Calculated properties

When orthorhombic CoGe2 (cobalt digermanide) (Cmce) (+3% biaxial strain parallel to (100), zero out-of-plane strain) is calculated with PET-MAD-S 1.6 (machine-learned potential) (remark: without LO-TO splitting), the highest zone-center phonon frequency is 245 cm⁻¹.